Al₇Be₄CrO₁₆ (Pm, no. 6) was studied in r2SCAN+U, with HSE06's ε∞, where its static dielectric constant ε0 equals 9.
Within r²SCAN, KBaTiNbO6 (R3m) is found to have a static dielectric constant ε0 of 42.
Within r²SCAN, CsNbO2F2 (Pc) is found to have a static dielectric constant ε0 of 16.
Within PBEsol+U, dicalcium manganate (I4₁/acd, no. 142) is found to have a static dielectric constant ε0 of 24.
Mg₄MnSTe₄ (I4̄, no. 82) was studied in r2SCAN+rVV10, with HSE06's ε∞, where its static dielectric constant ε0 equals 7.
Li₂MoO₆Ti (R3, no. 146) was studied in r2SCANh, where its static dielectric constant ε0 equals 22.
Within B3LYP, Li2Ti3Pd2AuInAl2 (Imm2) is found to have a static dielectric constant ε0 of 32.
Within r2SCAN+rVV10, Na2Pb2Te3 (R-3m) is found to have a static dielectric constant ε0 of 75.